r2SCAN run on MgSO₃·5H₂O (space group P1, no. 1) finished: V/N = 9 Å³/atom